First-principles data

orthorhombic LiAg3Si2O6 [No. 29], temperature: 150; r2SCAN+rVV10; maximum directional lattice thermal conductivity at 150 K from the Boltzmann transport equation with r2SCAN 1.75 W/(m K); lattice contribution to the thermal conductivity at 150 K (directional average, single isotope per element, r2SCAN + BTE) 1.58 W/(m K); relative weight of four-phonon processes in the scattering of heat-conducting phonons at 150 K (r2SCAN Boltzmann transport) 8.8 %; phonon MFP at 50% of cumulative κ_L at 150 K from the Boltzmann transport equation with r2SCAN 23.5 nm; lattice thermal conductivity κ_a at 150 K from r2SCAN BTE calculations 1.55 W/(m K); κ_L along b at 150 K (r2SCAN, phonon BTE) 1.75 W/(m K)